With PBE+D3(BJ), we obtain for TaW3Se5Te3 (space group Pm, #6) a V/N of 21.9 Å³ per atom.
With DFT-LDA, we obtain for GaInN2 (space group R-3m, #166) a formation enthalpy of -0.13 eV per atom.
Calculations on Fe3AlO6 (space group R3, #146) with GGA-PBE yield a V/N of 9.8 Å³ per atom.
With GGA-PBEsol, we obtain for HgZnSSe (space group R3m, #160) (+1.5% biaxial strain in the (0001) plane) a lattice parameter a of 4.130 angstrom, a c-axis length of 19.73 angstrom, a crystallographic density Dx of 6.444 g/cm^3, a nearest-neighbor distance averaged over all atoms of 2.415 angstrom, a shortest Se nearest-neighbour distance of 2.493 angstrom and a maximum first-shell Se–neighbour separation r_max of 2.643 angstrom.
With GGA-PBEsol, we obtain for La2PdNiSi4 (space group Amm2, #38) a lattice parameter a of 6.490 angstrom, a b-axis length of 3.953 angstrom, a c-axis length of 11.55 angstrom, a crystallographic density Dx of 6.224 g/cm^3 and a nearest-neighbor distance averaged over all atoms of 2.543 angstrom.
Calculations on a 2D sheet of titanium dibromide (TiBr2) (+1.2% uniaxial strain along a shortest lattice vector) with HSE06 hybrid DFT yield a calculated electronic band gap of 0.68 eV.
With RPBE, we obtain for Ti2MoRu3 (space group P4/mmm, #123) (remark: doubtful: it includes the strain energy of another functional's geometry) a formation enthalpy of -0.38 eV per atom.
Calculations on CsBSe3 (space group P21/c) (-1% uniaxial strain along [010]) with GGA-PBEsol (remark: doubtful: the differences between the cells may be largely numerical noise or rounding) yield an effective mass of electrons of 1.08 mₑ.
Calculations on SiGe (space group P3m1) with RPBE (remark: doubtful: it includes the strain energy of another functional's geometry) yield a formation enthalpy of 0.04 eV per atom.
Calculations on VW2N3 (space group R32) (R32 order with 58% unlike pairs) with RPBE (remark: doubtful: it includes the strain energy of another functional's geometry) yield a formation enthalpy of -0.29 eV per atom.
With rev-vdW-DF2, we obtain for Pb4SSe2Te (space group Pm, #6) a mean radius of the first coordination shell around the lead site of 3.008 angstrom.
With rev-vdW-DF2, we obtain for InScPI (space group P-6m2) (on the lattice of InScAsI) (remark: doubtful) a DOS within ~0.2 eV of EF of 0.339 states/eV per atom.
Calculations on HfGeO4 (space group I-4m2) (on the lattice of HfSiO4) with GGA-PBEsol yield a calculated electronic band gap of 3.68 eV.
With r2SCAN meta-GGA, we obtain for HfTa2WC4 (space group R3m, #160) a crystallographic density Dx of 14.29 g/cm^3, a nearest-neighbor distance averaged over all atoms of 2.228 angstrom, a lattice parameter a of 3.167 angstrom, a c-axis length of 30.99 angstrom and an avg. NN distance at the W site (6 neighbors) of 2.206 angstrom.
Calculations on GaAl3P2As2 (space group Pm, #6) (+1.6% uniaxial strain along [001]) with GLLB-SC yield a calculated electronic band gap of 2.05 eV.
Calculations on Y3ScO6 (space group Cmc21, #36) with r2SCAN meta-GGA yield a formation enthalpy of -3.86 eV per atom.
With MACE-MPA-0+D3(BJ) (machine-learned potential), we obtain for HfZrO4 (space group P21/c) a V/N of 12.9 Å³ per atom.
With rev-vdW-DF2, we obtain for tin monoxide (SnO) (space group Pmn21, #31) a lattice parameter a of 3.365 angstrom, a b-axis length of 5.860 angstrom, a crystallographic density Dx of 5.878 g/cm^3 and a nearest-neighbor distance averaged over all atoms of 2.149 angstrom. When SnO (tP4, P4/nmm) is measured, the density is 6.45 g/cm³.
Calculations on SnC3 (space group P-4m2, #115) with SCAN yield a formation enthalpy of 1.53 eV per atom.
Calculations on ScHf2TaO8 (space group I-4) (+3% biaxial strain in the (001) plane) with rSCAN yield an effective mass of electrons of 1.79 mₑ.
With r2SCAN+D3(BJ), we obtain for In3GaO6 (space group R3, #146) (+1.2% biaxial strain in the (0001) plane) a strain energy of 4.019 meV per atom and a mean in-plane stress (negative in compression) of 4.451 GPa.
With GGA-PBE, we obtain for PbSrSn2O6 (space group Fm-3m) (remark: without LO-TO splitting) an ω_max(Γ) of 769 cm^-1.
Calculations on a 2D sheet of ZnGeCl6 with GGA-PBEsol yield a nearest-neighbor distance averaged over all atoms of 2.325 angstrom, a thickness t measured between outermost atomic centres of 2.694 angstrom, a lattice parameter a of 6.058 angstrom and an avg. NN distance at the Zn site (6 neighbors) of 2.437 angstrom.
Calculations on Pb2SnTiO6 (space group I4mm, #107) with DFT-LDA yield a V/N of 12.7 Å³ per atom.